Computed values

- trigonal Al5GaN3As3 (P3m1): r²SCAN E_f -0.58 eV atom⁻¹
- cubic AlIrOsHf (F-43m): r²SCAN E_f -0.95 eV atom⁻¹
- monoclinic Sn2CaK2S4 (C2/m): r²SCAN E_f -1.27 eV atom⁻¹
- trigonal Ta2HfS5Se (P3m1): r2SCAN+D3(BJ) E_f -1.39 eV atom⁻¹
- tetragonal Ga5IrY (P4/mmm): vdW-DF-C09 E_f -0.56 eV atom⁻¹
- monoclinic WRb2O2F4 (C2/m): vdW-DF2 E_f -2.84 eV atom⁻¹
- orthorhombic CdAg2GeS2Se2 (Fmm2): GGA-PBEsol E_f -0.30 eV atom⁻¹
- orthorhombic Ti3Te (Cmcm): GGA-PBEsol E_f -0.37 eV atom⁻¹
- monoclinic NaClF2 (C2/m): PET-MAD-S 1.6+D3(BJ) (machine-learned potential) E_f -1.78 eV atom⁻¹
- rhombohedral Zr5TiC3 (R3): r2SCAN+SOC E_f -0.71 eV atom⁻¹
- pyrite-type PbO2 (Pa-3): WC E_f -0.89 eV atom⁻¹; vs measured: PbO2 (β, P42/mnm): formation enthalpy = -66.12 kcal/mol (298 K)
- hexagonal PdHf2N (P63/mmc): mBEEF E_f -1.19 eV atom⁻¹
- trigonal B3PAsSb (P3m1): LAK E_f 0.05 eV atom⁻¹
- tetragonal ordered Cd0.2Hg0.8Se (I-4m2): r²SCAN E_f -0.35 eV atom⁻¹
- CdCN2 (I-42d): r²SCAN E_f 0.01 eV atom⁻¹
- tetragonal LuYPAsO8 (I-4m2): r²SCAN E_f -2.94 eV atom⁻¹
- B2NP (P-4m2): PET-OMat-S (machine-learned potential) E_f -0.32 eV atom⁻¹
- Ga6N2P2SbAs (P1): DFT-LDA (remark: doubtful: it includes the strain energy of another functional's geometry) E_f -0.27 eV atom⁻¹
- tetragonal Au4La (I4/mmm): MS-B86bl E_f -0.61 eV atom⁻¹
- tetragonal ordered CdS0.8Te0.2 (I-4m2): r²SCAN E_f -0.75 eV atom⁻¹
- triclinic ordered Cu2ZnGeSe2.5S1.5 (P1): r²SCAN E_f -0.48 eV atom⁻¹
- orthorhombic ordered Cs0.2Rb0.8I0.2Cl0.8 (Imm2): r2SCAN+D3(BJ)-ATM E_f -2.19 eV atom⁻¹
- tetragonal CuAuCaGe2 (I-4m2): DFT-LDA E_f -0.46 eV atom⁻¹
- Ag3In2GaTe6 (C2): HSE E_f -0.40 eV atom⁻¹